DFT results

InGa2B3N6 (space group P3m1), 4.5 GPa / LDA / computed band gap 0.62 eV
PdNiGe2 (space group Pmn21) / PBE / density of electronic states g(E) within roughly 0.2 eV on either side of the Fermi level 0.331 states/eV per atom
Sr2HfPbO6 (space group P4/mmm) / TPSS (remark: doubtful: the pseudopotential, basis or grid may have caused an error) / harmonic mean of the directional hole effective masses 0.817 m_0
CuPt-type In0.5Ga0.5As, under biaxial strain of +3.6% in the (0001) plane / PET-OMat-S (machine-learned potential) / average volume per atom 28.3 Å^3/atom